Computed values

Rh2Y3B2N3 in No. 139 by r2SCAN meta-GGA => volume-normalized absorption cross section of a small nanosphere in water (400–700 nm) 18 μm²/μm³, volume-normalized absorption cross section of a small nanosphere in water (700–1350 nm) 7.1 μm²/μm³
Ir4YCaGe4 in No. 123 by r2SCAN meta-GGA => number of electrons in occupied 4d states per Y atom 2.0, Y 4d-band center vs. EF (occupied states) -3.12 eV, number of electrons in occupied 5d states per Ir atom 8.1, Ir 5d-band center vs. EF (occupied states) -3.37 eV, number of electrons in occupied 4s states per Ge atom 1.4, Ge 4s-band center vs. EF (occupied states) -9.95 eV
BiCu3O8Se2I in No. 59 by r²SCAN+U+rVV10 => bismuth electric field gradient (Vzz) -41.9 ×10²¹ V/m², Bi quadrupolar asymmetry parameter ηQ 0.81, abs(CQ) for Bi 428 MHz, Bi NQR frequency ν_NQR (highest line) 67.3 MHz, selenium electric field gradient (Vzz) -36.7 ×10²¹ V/m², Se quadrupolar asymmetry parameter ηQ 0.10
K2Pb2Te2S in C2/m by HSE06 hybrid DFT => calculated min. direct gap 1.54 eV, calculated band gap with SOC 0.71 eV, calculated spin-orbit-corrected direct band-gap energy 1.08 eV